First-principles data

amorphous WO3 with 4.1 OH per nm² (a model of tungsten's native oxide), carrying the product of O-H* + Ru(EtCp)(NC4H4) → O-Ru(EtCp)* + pyrrole, reaction Ru(EtCp)* + H2 → RuH(EtCp)* + H* (with that H on an atom that held the fragment), cell footprint 1.46 nm² by r²SCAN+rVV10 (remark: one patch of a glass that a learned potential made; the reference surface relaxed to a lower form) => Bader charge of the reacting O atom at the transition state -1.12 e, Bader charge of the reacting Ru atom at the transition state 0.83 e
amorphous SiO2 with 4.1 OH per nm², reaction O-H* + Y(MeCp)3 → O-Y(MeCp)2* + MeCpH (Y(MeCp)3 = tris(methylcyclopentadienyl)yttrium) at a full inhibitor layer of (dimethylamino)trimethylsilane (bound by SiMe3(NMe2) + H* → SiC3H9* + C2H7N; 2.8 per nm²), less one molecule per cell,, 1.45 nm² cell by r²SCAN+rVV10 (remark: one patch of a glass that a learned potential made; the slab has a lower form) => Bader charge of the reacting O atom at the transition state -1.52 e, Bader charge of the reacting H atom at the transition state 0.47 e, Bader charge of the reacting Y atom at the transition state 2.03 e, Bader charge of the reacting C atom at the transition state -0.21 e
amorphous HfO₂ with 6.7 OH per 100 Å² of surface, reaction O-[C5H10F3Si]* + Hf(NMe2)4 → O-Hf(NMe2)3* + [C5H10F3Si]NMe2 (Hf(NMe2)4 = tetrakis(dimethylamido)hafnium) at a full inhibitor layer of (dimethylamino)dimethyl(3,3,3-trifluoropropyl)silane (bound by SiMe2(C2H4CF3)(NMe2) + H* → SiC5H10F3* + C2H7N; 1.7 per nm²), less one molecule per cell,, cell footprint 1.19 nm² by r²SCAN+rVV10 (remark: an unconfirmed saddle; one patch of a glass that a learned potential made) => Bader charge of the reacting O atom at the transition state -1.33 e, Bader charge of the reacting Si atom at the transition state 2.93 e, Bader charge of the reacting Hf atom at the transition state 2.49 e, Bader charge of the reacting N atom at the transition state -1.42 e
bare Ru(0001), reaction Si(OH)(OtBu)3 → C12H27O4Si* + H* (by O-H scission; Si(OH)(OtBu)3 = tris(tert-butoxy)(hydroxy)silane) at a full inhibitor layer of (dimethylamino)trimethylsilane (bound by SiMe3(NMe2) → SiC5H14N* + ½ H2; 1.9 per nm²), less one molecule per cell,, 1.57 nm² cell by r²SCAN+rVV10 (remark: an unconfirmed saddle) => Bader charge of the reacting O atom at the transition state -1.41 e, Bader charge of the reacting H atom at the transition state 0.15 e
OH-terminated disordered RuO₂ layer on Ru(0001) at 3.8 OH/nm², modelling native ruthenium oxide, reaction RuCpEt(CO)2 → Ru(C5H5)Et(CO)* + CO* (RuCpEt(CO)2 = dicarbonyl(cyclopentadienyl)(ethyl)ruthenium), cell footprint 1.57 nm² by r²SCAN+rVV10 (remark: one patch of a glass that a learned potential made) => Bader charge of the reacting O atom at the transition state -0.96 e, Bader charge of the reacting C atom at the transition state 0.92 e
wurtzite-phase ZnO(0001) hydroxylated to a coverage of 5.6 bridge-bonded OH per nm², reaction O-[C3H9Si]* + HfCl4 → O-HfCl3* + [C3H9Si]Cl at a full inhibitor layer of (dimethylamino)trimethylsilane (bound by SiMe3(NMe2) + H* → SiC3H9* + C2H7N; 2.8 per nm²), less one molecule per cell,, cell footprint 1.44 nm² by r²SCAN+rVV10 (remark: an unconfirmed saddle; the polar slab has an unscreened field) => Bader charge of the reacting O atom at the transition state -1.31 e, Bader charge of the reacting Si atom at the transition state 2.95 e, Bader charge of the reacting Hf atom at the transition state 2.55 e, Bader charge of the reacting Cl atom at the transition state -0.74 e
amorphous Al₂O₃ with 7.2 OH per 100 Å² of surface, reaction O-[C8H11O2Si]* + MoCl5 → O-MoCl4* + [C8H11O2Si]Cl at a full inhibitor layer of trimethoxy(phenyl)silane (bound by SiPh(OMe)3 + H* → SiC8H11O2* + CH4O; 1.8 per nm²), less one molecule per cell,, cell footprint 1.11 nm² by r²SCAN+rVV10 (remark: an unconfirmed saddle; one patch of a glass that a learned potential made; the slab has a lower form) => Bader charge of the reacting O atom at the transition state -1.20 e, Bader charge of the reacting Si atom at the transition state 3.13 e, Bader charge of the reacting Mo atom at the transition state 2.22 e, Bader charge of the reacting Cl atom at the transition state -0.61 e
clean platinum (111) surface, reaction [C4H10O3P]* + Ru(tmm)(CO)3 → [C4H10O3P]Ru(tmm)(CO)2* + CO (Ru(tmm)(CO)3 = tricarbonyl(trimethylenemethane)ruthenium) at a full inhibitor layer of butylphosphonic acid (bound by BuPO3H2 → PC4H10O3* + ½ H2; 4.8 per nm²), cell footprint 1.67 nm² by r²SCAN+rVV10 (remark: an unconfirmed saddle) => Bader charge of the reacting O atom at the transition state -1.52 e, Bader charge of the reacting Ru atom at the transition state 0.91 e, Bader charge of the reacting C atom at the transition state 1.15 e
Cu2O(100) with 5.6 bridging OH per nm² (a model of copper's native oxide), carrying the product of O-H* + Ru(dmpd)2 → O-Ru(dmpd)* + Hdmpd, reaction Ru(dmpd)* + H2 → RuH(dmpd)* + H* (with that H on an atom that held the fragment), cell footprint 1.43 nm² by r²SCAN+rVV10 (remark: an unconfirmed saddle; the precursor's own reaction is doubtful; the reference surface relaxed to a lower form) => Bader charge of the reacting O atom at the transition state -1.08 e, Bader charge of the reacting Ru atom at the transition state 0.81 e
wurtzite CoO(0001) with 5.7 bridging OH per nm² (a model of cobalt's native oxide), reaction O-H* + Ru(tmm)(CO)3 → O-Ru(CO)3(tmm·H)* (Ru(tmm)(CO)3 = tricarbonyl(trimethylenemethane)ruthenium) at a full inhibitor layer of butylphosphonic acid (bound by BuPO3H2 → PC4H10O3* + H*; 2.8 per nm²), 1.40 nm² cell by r²SCAN+rVV10 (remark: a surface atom is drawn up, over an unknown barrier; an unconfirmed saddle; other bonds change too) => Bader charge of the reacting O atom at the transition state -1.21 e, Bader charge of the reacting H atom at the transition state 0.60 e, Bader charge of the reacting Ru atom at the transition state 0.97 e, Bader charge of the reacting C atom at the transition state -0.07 e
β-Si₃N₄(0001) with mixed OH/NH termination (6.0 and 6.0 groups per nm², respectively), reaction Mo(PhEt)2 → Mo(PhEt)* + PhEt (Mo(PhEt)2 = bis(ethylbenzene)molybdenum), cell footprint 1.50 nm² by r²SCAN+rVV10 (remark: the slab has a lower form) => Bader charge of the reacting O atom at the transition state -1.48 e, Bader charge of the reacting Mo atom at the transition state 1.15 e
clean TiN(100) surface, reaction [C2H3O2]* + Mo(CO)6 → [C2H3O2]Mo(CO)5* + CO at a full inhibitor layer of acetic acid (bound by AcOH → C2H3O2* + ½ H2; 5.6 per nm²), cell footprint 1.78 nm² by r²SCAN+rVV10 (remark: other bonds change too) => Bader charge of the reacting O atom at the transition state -1.25 e, Bader charge of the reacting Mo atom at the transition state 1.49 e, Bader charge of the reacting C atom at the transition state 1.10 e
clean molybdenum (110) surface, reaction C2F3O* + H2 → C2HF3O + H* at a full inhibitor layer of CF3COOH (bound by CF3COOH → C2OF3* + O* + ½ H2; 3.9 per nm²), cell footprint 1.54 nm² by r²SCAN+rVV10 => Bader charge of the reacting O atom at the transition state -1.08 e, Bader charge of the reacting C atom at the transition state 0.06 e
hydroxylated rutile SnO₂(110) (4.7 terminal and 4.7 bridging OH per nm²), reaction O-[C3H9Si]* + MoCl5 → O-MoCl4* + [C3H9Si]Cl at a full inhibitor layer of (dimethylamino)trimethylsilane (bound by SiMe3(NMe2) + H* → SiC3H9* + C2H7N; 2.3 per nm²), less one molecule per cell,, cell footprint 1.29 nm² by r²SCAN+rVV10 (remark: an unconfirmed saddle; sensitive to the slab's thickness) => Bader charge of the reacting O atom at the transition state -1.34 e, Bader charge of the reacting Si atom at the transition state 2.93 e, Bader charge of the reacting Mo atom at the transition state 2.13 e, Bader charge of the reacting Cl atom at the transition state -0.60 e
amorphous InGaZnO₄ with 6.9 OH per 100 Å² of surface, reaction HfCp(NMe2)3 → Hf(C5H5)(NMe2)2* + NMe2* (with further changes of bonds; HfCp(NMe2)3 = (cyclopentadienyl)tris(dimethylamido)hafnium), cell footprint 1.16 nm² by r²SCAN+rVV10 (remark: crowded by its periodic images; one patch of a glass that a learned potential made; the slab has a lower form) => Bader charge of the reacting O atom at the transition state -1.29 e, Bader charge of the reacting Ga atom at the transition state 1.92 e, Bader charge of the reacting Hf atom at the transition state 2.38 e, Bader charge of the reacting N atom at the transition state -1.20 e
amorphous MoO₃ surface bearing 4.1 OH groups per square nanometer, a model of the native oxide on Mo metal, reaction C2H5O* + H2 → EtOH + H* at a full inhibitor layer of ethanol (bound by EtOH + OH* → C2H5O* + H2O; 3.4 per nm²), cell footprint 1.46 nm² by r²SCAN+rVV10 (remark: one patch of a glass that a learned potential made) => Bader charge of the reacting O atom at the transition state -1.17 e
clean tungsten (110) surface, reaction [C2H3O2]* + WF6 → F* + [C2H3O2]WF5* at a full inhibitor layer of acetic acid (bound by AcOH → C2H3O2* + ½ H2; 7.4 per nm²), less one molecule per cell,, cell footprint 1.48 nm² by r²SCAN+rVV10 (remark: an unconfirmed saddle) => Bader charge of the reacting O atom at the transition state -1.20 e, Bader charge of the reacting F atom at the transition state -0.72 e
amorphous Si₂N₂O slab bearing NH₂ (1.7 nm⁻²), OH (3.4 nm⁻²) and NH (3.4 nm⁻²), reaction O-[C3H9Si]* + Hf(NMe2)4 → O-Hf(NMe2)3* + [C3H9Si]NMe2 (Hf(NMe2)4 = tetrakis(dimethylamido)hafnium) at a full inhibitor layer of (dimethylamino)trimethylsilane (bound by SiMe3(NMe2) + H* → SiC3H9* + C2H7N; 2.5 per nm²), cell footprint 1.18 nm² by r²SCAN+rVV10 (remark: an unconfirmed saddle; one patch of a glass that a learned potential made; the slab has a lower form) => Bader charge of the reacting O atom at the transition state -1.68 e, Bader charge of the reacting Si atom at the transition state 2.96 e, Bader charge of the reacting Hf atom at the transition state 2.40 e, Bader charge of the reacting N atom at the transition state -1.23 e